crystal & space group & theory & remark & top zone-centre optical mode [cm⁻¹] \\
\hline
MgZn$_{4}$Se$_{4}$Te & Cm, #8 & PET-OMAD-S (machine-learned potential) & without LO-TO splitting & 285 \\